Calculated properties

[HSE06 hybrid DFT] MnFe3PtNi3 [Cm], +1.2% [010]/[001] shear strain (remark: not the ground state): magnetic moment = 2.01 μB/atom
[r2SCAN meta-GGA] Lu2IrCo [P4/mmm], at 10 GPa: magnetic moment = 0.14 μB/atom
[r²SCAN+rVV10] Co4PtNi [P-6m2]: magnetic moment = 1.40 μB/atom
[r2SCAN meta-GGA] MnCo2Pt5 [Cmmm]: magnetic moment = 1.10 μB/atom